r2SCAN+rVV10 run on wurtzite-phase Al0.86Sc0.14N (0001) layer between two grounded N-terminated WN (0001) contacts, 8 cation planes thick, ordered alloy with zigzag chains of the rarer cation, NiAs-type WN strained to fit the film, abrupt single-domain model, at the interface that the polarization points toward (remark: not checked against measurements; an electrode reconstructed) finished: areal density of Al(film)–N(electrode) contacts = 9.9 per nm², d_min(Al_film–N_electrode) = 1.97 Å, average Al–N contact length (Al in the film, N in the electrode) = 2.04 Å, areal density of Sc(film)–N(electrode) contacts = 4.9 per nm², d_min(Sc_film–N_electrode) = 2.30 Å, average Sc–N contact length (Sc in the film, N in the electrode) = 2.31 Å